First-principles data

formula, symmetry, system, functional, remark, surface energy per unit area [J m⁻²]
LaY4Au5, P4/mmm, "(110) surface, 10.0 Å film", PET-OMat-S (machine-learned potential), -, 0.79
hexagonal AlCuLu(10-10) surface, P-62m, 18.1-Å-thick slab, r²SCAN+SOC, doubtful: it includes the strain energy of another functional's geometry, 1.75